| Formula | Case | Theory | Remark | Result |
|---|---|---|---|---|
| gaseous SiMe2Br | name: bromodimethylsilicon | ωB97X-D3(BJ) | - | zero point energy (ZPE) 2.043 eV |
| zinc blende silicon carbide | Ta substituting for C (TaC), charge +3, Ta relaxed off the site, like an interstitial beside a vacancy | r²SCAN | - | on-site spring constant k_min of tantalum in the most compliant direction 26.8 eV/Å²; intermediate principal value of the onsite force-constant tensor Φii of the tantalum atom 40.3 eV/Å²; maximum principal value of the onsite force-constant tensor Φii of the tantalum atom 40.3 eV/Å² |
| a-In–Ga–Zn–O with cation ratio In:Ga:Zn = 5:1:3 | O atom (bonded to 4 In; 3.53 Å from the defect) at an O vacancy (charge 0; the missing O was bonded to 2 In and 2 Zn; nearest metals Zn at 1.7 Å, Zn at 1.8 Å, In at 2.4 Å, In at 2.7 Å and Zn at 2.7 Å) | r²SCAN | such values missed their lab check; a learned potential made the glass | C_Q(¹⁷O) -1.24 MHz; asymmetry parameter of the nuclear quadrupole interaction 0.09 |
| NH₂/NH-terminated amorphous Si₃N₄ (4.3 NH₂/nm², 4.3 NH/nm²) | reaction N-H* + SiH3Me → N-SiH2Me* + H2 (SiH3Me = methylsilane), 1.16 nm² cell, gas at 10 Pa | transition-state theory on HSE06-D3(BJ)//r2SCAN+rVV10 | r2SCAN+rVV10 missed its lab check on sticking probabilities; its edge-sharing tetrahedra may be unusually reactive; one patch of a glass that a learned potential made; the slab has a lower form | log10(net TOF / s⁻¹) at 150 °C, without competing reactions -11.1; log10(net TOF / s⁻¹) at 250 °C, without competing reactions -9.2; log10(net TOF / s⁻¹) at 350 °C, without competing reactions -7.8; log10(net TOF / s⁻¹) at 450 °C, without competing reactions -6.8 |
| otherwise bare Ge(001)-(2×1) strained −1.5% in plane | reaction PH2* → PH* + H* (decomposition of an adsorbed fragment; the group's H moves to a surface Ge atom that is two bonds from its site, and its P atom bonds to a surface Ge atom that is two bonds from its site) at the two atoms of one dimer (Ge-PH2 and Ge-H), 2.48 nm² cell | transition-state theory on HSE06-D3(BJ)//r2SCAN+rVV10 | r2SCAN+rVV10 missed its lab check on barriers; a state with two lone dangling bonds may have a lower, spin-polarized form; its electronic state is in doubt; the path was followed in a higher electronic state | log10 k (k in s⁻¹) at 300 °C -1.2; log10 k (k in s⁻¹) at 400 °C 0.9; log10 k (k in s⁻¹) at 500 °C 2.5 |
| BF3 adsorbed on hydroxylated monoclinic ZrO2(-111), with 4.5 bridging OH per nm² | coverage 0.75 per nm², intact | r2SCAN+rVV10 | a bond of the surface opens | net Bader charge of the adsorbate -0.06 e; shift in the local vacuum level above the surface upon adsorption 0.32 eV |
| the reaction MoO2(C2H4)F* → MoO2F* + C2H4* on Mo(110) | - | harmonic transition-state theory on optB88-vdW//rev-vdW-DF2 | the same calculation in rev-vdW-DF2 missed its lab check on barriers | base-10 logarithm of the forward reaction rate constant in s⁻¹ at 200 °C 8.1; base-10 logarithm of the forward reaction rate constant in s⁻¹ at 300 °C 9.1; base-10 logarithm of the forward reaction rate constant in s⁻¹ at 400 °C 9.7; log10 of the reverse rate constant in s⁻¹ at 300 °C, per site at unit coverages 6.0 |
| the gas-phase dissociation OsH2 → OsH + H | - | B2GP-PLYP-D3(BJ)//ωB97X-D3(BJ) | not checked against measurements | ΔE_diss(0 K) 2.72 eV |
| substitutional Hf on the Mo site in freestanding 2H-MoSe₂ monolayer | - | rev-vdW-DF2 | - | stable charge state at midgap Fermi level -1 e |
| substitutional V on the Mo site in freestanding monolayer 2H-MoS₂ | - | rev-vdW-DF2 | such values missed their lab check | (0/−) defect level above the top of the valence band 0.54 eV; (0/−) defect level below the bottom of the conduction band 1.19 eV; (0/-1) charge transition level relative to the vacuum level -5.62 eV |
| the gas-phase reaction AlH2(CH3O) → AlH3 + HCHO | - | r2SCAN-D4//PBE0-D3(BJ) | the same calculation in ωB97M-V missed its lab check on main-group barriers; the saddle lies below the separated products | ΔH‡_298 (single step) 176.7 kJ/mol |
| isolated neutral O–As atom pair | lowest electronic state found, relative to the separate atoms | scalar-relativistic LDA | not checked against measurements | two-body interaction energy at 0.15 Å separation 8888.6 eV; two-body interaction energy at 0.2 Å separation 5077.8 eV; two-body interaction energy at 0.25 Å separation 3231.3 eV; two-body interaction energy at 0.3 Å separation 2173.2 eV; two-body interaction energy at 0.35 Å separation 1471.8 eV; two-body interaction energy at 0.4 Å separation 1021.4 eV |